Simulation summary

The (Al_{Y} + V_{O}) complex in C-type yttrium oxide (charge +1, spin 1/2, on the Y site with 6 O at a mean 2.28 Å, about C1 symmetry, nucleus: Y with 5 O at 2.21 to 2.37 Å, with the most spin) was studied in HSE06 (remark: hardly checked against measurements for such a metal; the orbital term is left out, and may be large; the isotropic part lacks core polarization), where its ⁸⁹Y isotropic hyperfine coupling constant equals -84.7 MHz and its anisotropic ⁸⁹Y hyperfine parameter b (A∥ = a + 2b) equals -5.96 MHz.